First-principles data

| compound | space group | system | theory | remark | theoretical energy gap [eV] |
|---|---|---|---|---|---|
| orthorhombic Ta<sub>3</sub>Cr | Immm | in the V<sub>3</sub>Cr lattice | HISS | doubtful: it relaxed to a cell whose proportions differ from the given one's by over 8% | 0.0 |